- intermediate in the aqueous oxidation of the Si-As bond of SiF3-AsH2 (a cluster model of arsenic-doped silicon) by HO2⁻, 3 further explicit waters, etchant at 1 mol/L, multistep oxidation; at this point: adduct: ωB97M-V/SMD//B3LYP-D4 Si-As Wiberg bond order (bond to the leaving group) 0.86, IAO-derived charge of the silicon center 1.71 e, intrinsic atomic orbital (IAO) charge of the departing arsenic -0.16 e, Wiberg bond order of the new Si–O bond 0.55